ordered InP0.5As0.5 (P4/mmm, #123), Sb_As, on 1 of 8 sublattice sites by HSE06 => ΔE_sub 0.6 eV
NiPdPt2Sn2 (Pm, #6) by PBEsol => electronic density of states near the Fermi level (within about 0.4 eV) 0.404 states/eV per atom